Computed values

At the r2SCAN level, tetragonal Ag2Cu3 in P4/nmm, #129 shows a shortest Cu–Cu distance of 2.46 Å, a distance between the nearest copper and silver atoms of 2.69 Å and a shortest Ag–Ag distance of 2.86 Å.

According to r2SCAN, hexagonal AlCe2Ru in P63cm, #185 has a distance between the nearest cerium and ruthenium atoms of 2.34 Å and a distance between the nearest ruthenium and aluminum atoms of 2.67 Å.

At the r2SCAN level, tetragonal BiHf2Nb in P4/mmm, #123 shows a distance between the nearest hafnium and niobium atoms of 3.00 Å and a distance between the nearest hafnium and bismuth atoms of 3.09 Å.

According to r2SCAN, tetragonal Al3Cu12Ga in P4/mmm, #123 has a distance between the nearest copper and aluminum atoms of 2.57 Å, a shortest Cu–Cu distance of 2.57 Å and a distance between the nearest copper and gallium atoms of 2.58 Å.

According to r2SCAN+rVV10, trigonal BiCdCsI6 in P312, #149 has a distance between the nearest cadmium and iodine atoms of 2.99 Å, a distance between the nearest bismuth and iodine atoms of 3.08 Å and a distance between the nearest cesium and iodine atoms of 3.77 Å.

At the r2SCAN level, Zn2In2Ga15 in R-3m shows a shortest Ga–Ga distance of 2.52 Å, a distance between the nearest zinc and gallium atoms of 2.68 Å and a distance between the nearest indium and gallium atoms of 2.88 Å.

At the r2SCAN+rVV10 level, Cs5PmO4 in Pmmn shows a distance between the nearest promethium and oxygen atoms of 2.24 Å and a distance between the nearest cesium and oxygen atoms of 2.83 Å.

According to r2SCAN, monoclinic F13Na5Ti2 in C2/m, #12 has a distance between the nearest titanium and fluorine atoms of 1.91 Å and a distance between the nearest sodium and fluorine atoms of 2.26 Å.

At the r2SCAN level, La4Co2In5 in P2/m shows a shortest Co–Co distance of 2.41 Å, a distance between the nearest lanthanum and cobalt atoms of 3.00 Å and a shortest In–In distance of 3.02 Å.

According to r2SCAN+rVV10, triclinic C12H14N2O3S in P-1, #2 has a distance between the nearest hydrogen and nitrogen atoms of 1.02 Å, a distance between the nearest carbon and hydrogen atoms of 1.08 Å, a distance between the nearest carbon and oxygen atoms of 1.21 Å, a distance between the nearest carbon and nitrogen atoms of 1.33 Å, a shortest C–C distance of 1.39 Å and a distance between the nearest carbon and sulfur atoms of 1.68 Å.

At the r2SCAN+rVV10 level, triclinic C20H18 in P-1, #2 shows a distance between the nearest carbon and hydrogen atoms of 1.08 Å and a shortest C–C distance of 1.34 Å.

At the r2SCAN+rVV10 level, monoclinic As2Ca6I3P in C2/m, #12 shows a distance between the nearest calcium and phosphorus atoms of 2.85 Å, a distance between the nearest calcium and arsenic atoms of 2.90 Å and a distance between the nearest calcium and iodine atoms of 3.36 Å.

According to r2SCAN, VMn2Pd5 in Pbam has a distance between the nearest vanadium and palladium atoms of 2.66 Å and a distance between the nearest manganese and palladium atoms of 2.70 Å.

According to r2SCAN, hexagonal Au2In3Y3 in P-62m, #189 has a distance between the nearest yttrium and gold atoms of 2.99 Å and a distance between the nearest gold and indium atoms of 3.05 Å.

According to r2SCAN+rVV10, FrSiS3 in Cc has a distance between the nearest silicon and sulfur atoms of 2.03 Å, a shortest S–S distance of 2.11 Å and a distance between the nearest francium and sulfur atoms of 3.51 Å.

According to r2SCAN, tetragonal Cr2MoV in P4/mmm, #123 has a distance between the nearest molybdenum and chromium atoms of 2.58 Å and a distance between the nearest vanadium and chromium atoms of 2.58 Å.

According to r2SCAN+rVV10, triclinic C12H12CoN2O6V2 in P-1, #2 has a distance between the nearest hydrogen and carbon atoms of 1.08 Å, a distance between the nearest nitrogen and carbon atoms of 1.34 Å, a shortest C–C distance of 1.38 Å, a distance between the nearest vanadium and oxygen atoms of 1.61 Å and a distance between the nearest cobalt and oxygen atoms of 1.93 Å.

At the r2SCAN level, tetragonal BaCo2P4 in I4/mmm, #139 shows a distance between the nearest cobalt and phosphorus atoms of 2.17 Å and a distance between the nearest barium and phosphorus atoms of 3.22 Å.

According to r2SCAN+rVV10, monoclinic Rb2S6Sc2U in C2/m, #12 has a distance between the nearest scandium and sulfur atoms of 2.60 Å, a distance between the nearest uranium and sulfur atoms of 2.70 Å and a distance between the nearest rubidium and sulfur atoms of 3.27 Å.

According to r2SCAN, monoclinic Ag2NiO2 in C2/m, #12 has a distance between the nearest nickel and oxygen atoms of 1.89 Å and a distance between the nearest silver and oxygen atoms of 2.44 Å.

At the r2SCAN+rVV10 level, monoclinic C6H18SSi2 in C2/c, #15 shows a distance between the nearest carbon and hydrogen atoms of 1.09 Å, a distance between the nearest silicon and carbon atoms of 1.86 Å and a distance between the nearest silicon and sulfur atoms of 2.16 Å.

At the r2SCAN level, monoclinic Ge2Li3PaSe6 in C2/m, #12 shows a distance between the nearest protactinium and selenium atoms of 2.77 Å, a distance between the nearest germanium and selenium atoms of 2.80 Å and a distance between the nearest lithium and selenium atoms of 2.81 Å.

At the r2SCAN level, tetragonal Al2HfIr2Mn2Ta in P-4m2, #115 shows a distance between the nearest iridium and aluminum atoms of 2.68 Å, a distance between the nearest manganese and aluminum atoms of 2.68 Å, a distance between the nearest tantalum and iridium atoms of 2.68 Å, a distance between the nearest tantalum and manganese atoms of 2.68 Å and a distance between the nearest hafnium and manganese atoms of 2.73 Å.

According to r2SCAN, monoclinic Pa8S17Ti in C2/m, #12 has a distance between the nearest titanium and sulfur atoms of 2.39 Å and a distance between the nearest protactinium and sulfur atoms of 2.73 Å.

According to r2SCAN, orthorhombic Hf2LiN3 in Cmcm, #63 has a distance between the nearest hafnium and nitrogen atoms of 2.00 Å and a distance between the nearest lithium and nitrogen atoms of 2.12 Å.

According to r2SCAN, monoclinic NaO6PuSr2 in P21/c, #14 has a distance between the nearest plutonium and oxygen atoms of 1.99 Å, a distance between the nearest sodium and oxygen atoms of 2.34 Å and a distance between the nearest strontium and oxygen atoms of 2.49 Å.

At the r2SCAN level, La2Pd3Al5 in Ibam shows a distance between the nearest palladium and aluminum atoms of 2.54 Å and a distance between the nearest lanthanum and palladium atoms of 3.19 Å.

At the r2SCAN+U level, BaLa2Co3O9 in Cm shows a distance between the nearest cobalt and oxygen atoms of 1.85 Å, a distance between the nearest lanthanum and oxygen atoms of 2.52 Å and a distance between the nearest barium and oxygen atoms of 2.65 Å.

At the r2SCAN level, LiPr(SO4)2 in P21/c shows a distance between the nearest sulfur and oxygen atoms of 1.45 Å, a distance between the nearest lithium and oxygen atoms of 1.89 Å and a distance between the nearest praseodymium and oxygen atoms of 2.41 Å.

At the r2SCAN level, Nb3NiRu2 in Cmmm shows a distance between the nearest niobium and nickel atoms of 2.46 Å and a distance between the nearest niobium and ruthenium atoms of 2.66 Å.

According to r2SCAN+U, monoclinic Br6InPuTl2 in P21/c, #14 has a distance between the nearest plutonium and bromine atoms of 2.88 Å, a distance between the nearest indium and bromine atoms of 3.26 Å and a distance between the nearest thallium and bromine atoms of 3.27 Å.

According to r2SCAN, hexagonal CNbScSn in P-6m2, #187 has a distance between the nearest niobium and carbon atoms of 2.22 Å, a distance between the nearest scandium and carbon atoms of 2.26 Å, a distance between the nearest niobium and tin atoms of 2.97 Å and a distance between the nearest scandium and tin atoms of 3.11 Å.